{"formula": "TlIrBe₄", "sg": "F-43m", "xc": "PBEsol", "Poisson's ratio from the Hill-averaged bulk and shear moduli": 0.322, "longitudinal wave speed c_L in a polycrystal [km/s]": 4.834, "polycrystalline shear wave velocity [km/s]": 2.480, "Debye temperature derived from elastic moduli [K]": 372.1}
{"formula": "Hg₅S₂SeTe₂", "sg": "I-4m2", "xc": "PBEsol", "remark": "doubtful: two programs disagree under PBEsol", "Poisson's ratio from the Hill-averaged bulk and shear moduli": 0.374}